Simulation summary

formula	symmetry	case	theory	remark	formation energy [eV/atom]	measured
YIn2BN4	I4/mmm	-	r²SCAN	doubtful: it includes the strain energy of another functional's geometry	-0.11	-
GeInSb3Te7	P3m1	-	LDA	-	-0.15	-
rhombohedral In₆AlP₄As₃	R3m	-	PET-OMat-S (machine-learned potential)	-	-0.26	-
VMo3S8	Imm2	-	PET-MAD-S 1.6 (machine-learned potential)	doubtful: it includes the strain energy of another functional's geometry	-1.00	-
orthorhombic TiCo₂NiSi₂	Pmc2₁	-	PBEsol	-	-0.60	-
cubic IrNiSi	F4̄3m	-	PBE	-	0.02	-
trigonal SnGe₂	P3m1	-	PBE	-	0.04	-
Li2MnV3O8	P63mc	-	PBE	-	-2.22	-
hexagonal Li₆NiPb₂	P6̄2m	-	MACE-MPA-0 (machine-learned potential)	-	-0.11	-
Si2SbAsTe5	P3m1	P3m1 order with 10% unlike pairs	MACE-MPA-0 (machine-learned potential)	doubtful: it includes the strain energy of another functional's geometry	0.04	-
SnGeTe2	Pm	-	PET-OMat-S (machine-learned potential)	-	-0.19	-
rhombohedral CaNi₄S₈	R3̄m	-	PBE	not the ground state	-0.48	-
monoclinic YAl₂Cu₃O₆	C2/m	-	MACE-MPA-0+D3(BJ) (machine-learned potential)	-	-2.25	-
B20 nickel monosilicide	-	-	LAK	doubtful: it includes the strain energy of another functional's geometry	-0.25	NiSi (Pnma): formation enthalpy = -20.6 kcal/mol (298 K)
ScAl2B5As8	Cm	-	PBEsol	-	0.05	-
monoclinic PtCu₅Sn₆	C2/m	-	PBEsol	-	-0.17	-